DFT results

[RPBE//r2SCAN+rVV10] HfF4(100) surface, ligand transfer F* + SiHCl(CH3)2 → Cl* + SiHF(CH3)2, which hands Cl to a top Hf atom (originally bonded to 6 F), 1.52 nm² cell (remark: r2SCAN+rVV10 missed its lab check on barriers): activation barrier relative to the adsorbed state = 0.76 eV, apparent activation barrier relative to the separated reactants = 1.00 eV, reverse barrier height referenced to the adsorbed products = 0.68 eV, overall barrier including desorption (largest rise from any state to a later one) = 1.00 eV
[r2SCAN+rVV10//rev-vdW-DF2] reaction MoBr* + H* → Mo* + HBr* on Si-terminated tetragonal MoSi2(112) (remark: this method puts whole depositions too far uphill): ΔE_rxn (species adsorbed separately) = 2.69 eV
[B3LYP-D4/C-PCM with 12 explicit outer waters] [TaO(C6H4NO2)(OH)2(H2O)]⁰(aq), octahedral, singlet, ligand bound by 1 carboxyl O and 1 ring N; ligand, in any protonation state: picolinate: total number of HBs accepted from the outer solvating waters = 6
[HSE06-D3(BJ)//r2SCAN+rVV10] a-Al2O3 slab with 7.2 surface OH per nm², inhibitor layer of butylamine (bound by BuNH2 + OH* → C4H10N* + H2O), 1.11 nm² cell (remark: r2SCAN+rVV10 missed its lab check on layers' densities and losses; one patch of a glass that a learned potential made; some protons have moved; the full layer is unfavourable at 200 °C and 100 Pa; the slab has a lower form): maximum coverage before sites run out or added molecules gain over 0.5 eV less than the first = 3.6 molecules per nm²
[RPBE-D3//r2SCAN+rVV10] H2O precursor or reactant on an unpassivated monoclinic HfO2(001) surface, coverage 0.95 per nm², intact (remark: the surface is metastable, as it has a lower form; at best metastable, as a reacted form is lower in r2SCAN+rVV10): electronic adsorption energy ΔE_ads, exothermic negative = -1.13 eV
[RPBE ΔSCF on r2SCAN+rVV10 geometries] O(2×2)/Ru(0001) surface with hcp-site O at 1/4 ML coverage, surface O atom (bonded to Ru, and to Si of the adsorbate; 0.8 Å above the adsorbate-free surface's top heavy atom) beside reacted SiH2I2 (split into HISi (on O and Ru), H (on Ru) and I (on Ru)), coverage 0.99 per nm² (remark: its lab check passed, but had no case like this; other products may be lower): BE(O 1s) relative to the Fermi edge with single-line experimental calibration = 529.29 eV
[r2SCAN on HSE06 geometries] c-indium(III) oxide, Cu_In, charge 0, spin 1, on the In site with 6 O at a mean 2.18 Å, about S6 symmetry, nucleus: O with 4 In at 2.14 to 2.21 Å, 4.52 Å from the atom with the most spin, mean of 6 alike: nuclear quadrupole coupling constant of ¹⁷O = 1.22 MHz, net unpaired spin inside the atomic Voronoi polyhedron = 0.010 electrons
[rev-vdW-DF2] reaction Ta((CH3)3CN)(N(CH3)2)3(NH)* → Ta((CH3)3CN)(N(CH3)2)3* + NH* on N-terminated ε-TaN(10-11) (remark: the saddle has no imaginary mode on a rigid slab; the barrier may be too low, as DFT didn't follow the whole path): r(Ta···N) of the scissile bond in the transition structure = 3.43 Å, net Bader charge on the adsorbate in the activated complex = -1.16 e, ZPE correction to Ea,fwd = 0.00 eV
[rev-vdW-DF2//r2SCAN+rVV10] amorphous Ta2O5 with an areal OH density of 4.7 groups/nm², reaction O-H* + TaCl5 → O-TaCl4* + HCl (first ligand exchange), 1.27 nm² cell (remark: r2SCAN+rVV10 missed its lab check on barriers; one patch of a glass that a learned potential made; other bonds change too): activation barrier relative to the adsorbed state = 0.48 eV, relative energy of the transition state (zero = separated reactants) = -1.78 eV, barrier for the back reaction out of an intermediate = 0.06 eV, overall energy barrier including desorption (largest rise from any state to a later one) = 0.91 eV
[DD-RSH-CAM] bixbyite yttria, C_i: nearest-neighbour C–O distance, charge state +4 = 1.25 Å, nearest-neighbour C–O distance, charge state +2 = 1.29 Å, nearest-neighbour C–O distance, charge state +1 = 1.41 Å, nearest-neighbour C–O distance, charge state 0 = 1.29 Å, nearest-neighbour C–O distance, charge state -1 = 1.36 Å, nearest-neighbour C–O distance, charge state -2 = 1.48 Å
[transition-state theory on r2SCAN+rVV10] a-SiO2 slab with 4.1 surface OH per nm², reaction [C2H2N3]* + HfCl4 → Cl* + [C2H2N3]HfCl3 at a full inhibitor layer of 1,2,4-triazole (bound by triazole + OH* → C2H2N3* + H2O; 3.4 per nm²), 1.45 nm² cell, gas at 10 Pa (remark: not checked against measurements; an unconfirmed saddle; one patch of a glass that a learned potential made; the slab has a lower form; with estimated vibrations): activation energy for reaction out of the adsorbed state from the Arrhenius equation at 250 °C = 1.95 eV, log10(ν / s⁻¹) of the reaction out of the adsorbed state at 250 °C = 13.1, log k (base 10, k in s⁻¹) for the surface reaction from the adsorbed state at 250 °C = -5.6, log10(k_rev/s⁻¹) at 250 °C = 3.6, log10 of the reaction probability at 250 °C = -8.3
[r2SCAN molecular dynamics] clean Au(111), recoil ejection of Au from the surface, kick along the outward normal to the Au atom, which has 9 Au-Au bonds to the surface and is outermost, 0.87 nm² cell at 0 K, one trajectory after a recoil of 4.587 eV: net potential-energy increase ΔEp after 24.65 fs = 0.23 eV, net potential-energy increase ΔEp after 51.46 fs = 0.76 eV, net potential-energy increase ΔEp after 75.64 fs = 1.38 eV, net potential-energy increase ΔEp after 108.41 fs = 2.20 eV, net potential-energy increase ΔEp after 144.41 fs = 2.94 eV, net potential-energy increase ΔEp after 192.41 fs = 3.60 eV
[rev-vdW-DF2] cyclo[CCHCH(O)CHCHCH]* on Ir(111): d(O_ads–Ir_surf), shortest = 2.02 Å, d(C_ads–Ir_surf), shortest = 2.08 Å, O–C bond length in the adsorbate = 1.42 Å, maximum C-C bond length within the adsorbate = 1.55 Å
[rev-vdW-DF2] the reaction CH3C(O)CHC(CH2)O* → CH2C(O)CHC(CH2)O* + H* on Co(0001) (remark: not checked against measurements): ΔE_rxn (species adsorbed separately) = -0.13 eV
[transition-state theory on r2SCAN+rVV10 (no better than guessing on published processes)] bare Cu(111) vs. methylated a-SiO2 as a SiOCH model (2.8 nm⁻² Si-CH3, 1.4 nm⁻² OH), initial uptake of AlCl3 after the inhibitor butanethiol (100 Pa; a layer with a one-molecule gap in each cell wherever it stays), precursor at 10 Pa (remark: this method missed its lab check on sticking probabilities; first steps on ideal surfaces, not a film's selectivity; one patch of a glass that a learned potential made; the limits are for a further step that takes 1 s or no time; the slab may have a lower form; this approach missed its lab check on selectivity; uptake on Cu(111) is rough): lower bound on log10 of the ratio of uptake rates, Cu(111) to SiOCH, at 150 °C = -5.2, lower bound on log10 of the ratio of uptake rates, Cu(111) to SiOCH, at 250 °C = -7.3, upper bound for the uptake rate on Cu(111) relative to that on SiOCH, as log10, at 150 °C = -2.1, upper bound for the uptake rate on Cu(111) relative to that on SiOCH, as log10, at 250 °C = -2.5
[HSE06 on r2SCAN geometries] amorphous mixed oxide of indium, gallium and zinc in the atomic proportions 2:1:1, In atom (bonded to 5 O and 1 H; to 6 O without the defect; 1.91 Å from the defect) at interstitial H (charge -1; as H on metal; nearest metals Zn at 1.7 Å, In at 1.9 Å, In at 2.6 Å, Zn at 2.7 Å and In at 3.0 Å) (remark: such values missed their lab check, which had only other elements; a learned potential made the glass; usually not the lowest form at this charge): ¹¹⁵In quadrupolar coupling constant C_Q = -179 MHz
[RPBE//r2SCAN+rVV10] InF3(01-12) surface, reaction In* + 3 F* + 3 SiCl4(g) → In vacancy + InCl3(g) + 3 SiFCl3(g) at a top In atom (originally bonded to 6 F), 1.17 nm² cell (remark: r2SCAN+rVV10 missed its lab check on which materials etch): overall ΔE per removed atom = 0.27 eV
[rev-vdW-DF2] nitrogen replacing one titanium atom 4.2 Å below the silicon-terminated (021) face of C49-TiSi2, axes a < c < b, N relaxes off the site (remark: the real surface would probably be partly covered by its own adatoms): z(N) − z(top atoms of clean surface) = -2.80 Å, off-centre displacement of the nitrogen atom = 1.73 Å, N–Si NN distance = 1.79 Å, N–Ti NN distance = 2.08 Å, QTAIM charge of N = -2.16 e, maximum atomic displacement d_max in the host = 0.24 Å
[r2SCAN-D4/SMD//B3LYP-D4] reaction H2O2 + SiH(GeH3)2(SiH3) → H2O + SiH(GeH3)2(OSiH3) in aqueous solution, undissociated molecules at 1 mol/L in pure water, no explicit solvent (remark: checked against only a few measurements): free-energy change ΔG from reactants to products at 25 °C = -468.0 kJ mol⁻¹
[harmonic transition-state theory on RPBE//rev-vdW-DF2] adsorbed SiCH3 + adsorbed H → adsorbed CH4 + adsorbed Si over Cu(111) (remark: only an estimate, as no saddle converged): log10 of the forward rate constant in s⁻¹ at 200 °C, per site at unit coverages = -11.9, log10 of the forward rate constant in s⁻¹ at 300 °C, per site at unit coverages = -7.7, log10 of the forward rate constant in s⁻¹ at 400 °C, per site at unit coverages = -4.7, log10 of the reverse rate coefficient in s⁻¹ per surface site at 300 °C, for unit coverages of the reacting species = -6.5
[DD-RSH-CAM] 3R-molybdenum disulphide (R3m, No. 160), Sn_S, on the 3a site with 3 Mo neighbours at a mean 2.40 Å: PL band width W(300 K) for electron capture by the 0 state = 0.17 eV
[r2SCAN+rVV10] MFM capacitor at V = 0 (film: Pca21 Hf0.5Zr0.5O2 (001), both electrodes: TiB2 (0001) with B termination), 8 cation planes thick, ordered alloy, AlB2-type TiB2 strained to fit the film, abrupt single-domain model, polarization counted from cubic fluorite, planes counted from the interface that the polarization points away from (remark: not checked against measurements): mean Bader charge per cation in cation plane 7 = 2.67 e, mean Bader charge per cation in cation plane 8 = 2.48 e
[harmonic transition-state theory on RPBE//rev-vdW-DF2] CH2OH* → CHOH* + H* on Si/Ti-terminated Ti5Si3(0001) (remark: its magnetic state may differ from rev-vdW-DF2's; the program warned about an electronic state; the barrier may be too low, as DFT didn't follow the whole path): decadic logarithm of the forward rate coefficient in s⁻¹ at 200 °C = 2.7, decadic logarithm of the forward rate coefficient in s⁻¹ at 300 °C = 4.5, decadic logarithm of the forward rate coefficient in s⁻¹ at 400 °C = 5.9, log10 of the reverse rate coefficient in s⁻¹ per surface site at 300 °C, for unit coverages of the reacting species = -1.7
[RPBE//rev-vdW-DF2] reaction RhCp(CO)2* + O* → Rh(cyclo[CCHCHCHCH])(CO)2* + OH* on Rh(111) precovered with 5.1 O per nm², 1.57 nm² cell: activation barrier from reactants adsorbed at infinite separation = 2.05 eV